Simulation summary

At the GGA-PBEsol level, AlPO4 in P21 (remark: doubtful) shows a mean nearest-neighbour distance of 1.573 Å and a shortest interatomic distance d_min of 1.534 Å. At the GGA-PBE level, a (11-20) film of CrNiTe2 (about 8 Å thick, with S for the outermost Te) (remark: doubtful) shows a mean nearest-neighbour distance of 2.385 Å, a thickness t measured between outermost atomic centres of 6.974 Å and a nearest-neighbor distance between a substituted site and the rest of the film of 2.221 Å. At the rVV10 level, a sheet of orthorhombic GeS in Pnma (1 layer) shows a mean nearest-neighbour distance of 2.445 Å, a thickness t measured between outermost atomic centres of 2.583 Å, a cell parameter a of 3.735 Å and a length of lattice vector b of 4.389 Å. According to rVV10, a nanosheet of Ge₂SSe in P2₁/m, no. 11 (4-layer-thick film) has a mean nearest-neighbour distance of 2.515 Å, a thickness t measured between outermost atomic centres of 18.93 Å and an average interlayer spacing of 5.450 Å. According to GGA-PBEsol, the (101) surface of AuTl2 in I4/mcm (6.7 Å film) has a mean nearest-neighbour distance of 2.837 Å, a vertical distance between the film's topmost and bottommost nuclei of 5.275 Å and a shortest interatomic distance d_min of 2.775 Å. At the GGA-PBE level, In₂GaP₂As (010) in Imm2, no. 44 (6.2 Å thick layer) shows a mean nearest-neighbour distance of 2.517 Å, a vertical distance between the film's topmost and bottommost nuclei of 4.663 Å and a shortest interatomic distance d_min of 2.419 Å. At the GGA-PBE level, W₂MoSi₆ (001) in C2/m, no. 12 (4.5 Å thick layer) shows a mean nearest-neighbour distance of 2.538 Å, a vertical distance between the film's topmost and bottommost nuclei of 3.514 Å and a shortest interatomic distance d_min of 2.519 Å. According to r2SCAN meta-GGA, wurtzite MgTe (11-20) (13.8 Å thick layer) has a mean nearest-neighbour distance of 2.756 Å, a vertical distance between the film's topmost and bottommost nuclei of 11.79 Å and a shortest interatomic distance d_min of 2.713 Å. According to GGA-PBEsol, Ga₂PAs (100) in P-4m2, no. 115 (17.7 Å thick layer) has a mean nearest-neighbour distance of 2.381 Å, a vertical distance between the film's topmost and bottommost nuclei of 16.32 Å and a shortest interatomic distance d_min of 2.325 Å. At the GGA-PBEsol level, the (101) surface of HfO2 in P42/nmc (8.8 Å film) shows a mean nearest-neighbour distance of 2.079 Å, a vertical distance between the film's topmost and bottommost nuclei of 7.444 Å and a shortest interatomic distance d_min of 2.050 Å. According to GGA-PBE, Si₂CGe (010) in Cm, no. 8 (3.4 Å thick layer) has a mean nearest-neighbour distance of 1.948 Å, a vertical distance between the film's topmost and bottommost nuclei of 3.389 Å and a shortest interatomic distance d_min of 1.798 Å. According to GGA-PBE, Cd₃ZnS₂Se₂ (010) in Cm, no. 8 (6.3 Å thick layer) has a mean nearest-neighbour distance of 2.455 Å, a vertical distance between the film's topmost and bottommost nuclei of 4.652 Å and a shortest interatomic distance d_min of 2.327 Å.